DFT results

1. Sb2TeS2O14 (space group C2/m): r2SCAN+rVV10 ΔH_f -1.28 eV atom⁻¹